Simulation summary

PdRhRu₁₂ [P2/m] was studied in LDA (remark: doubtful: it includes the strain energy of another functional's geometry), where its mixing energy relative to PdRu₆ and RhRu₆ in the R3̄m structure equals 7.374 meV per atom.